DFT results

Task: estimate the r2SCAN+U result for CaFe2(SeO3)4 (space group P1).
Answer: energy above the ground-state hull 4 meV atom⁻¹ and density 4.21 g/cm^3

Task: estimate the r²SCAN result for MgCoIn (space group Pmmm).
Answer: mean Bader effective charge QB of Mg 1.45 e, mean Bader effective charge QB of Co -1.26 e and mean Bader effective charge QB of In -0.19 e

Task: estimate the r²SCAN result for Ho2Fe17C3 (space group R-3m).
Answer: density of electronic states at εF 0.52 per eV per atom

Q: What does r²SCAN give for La2PtCu3Ga4 (space group P-4m2)?
A: The real relative permittivity (n² − k²) at 633 nm is -7.5 and the imaginary part of the dielectric function at 633 nm is 16.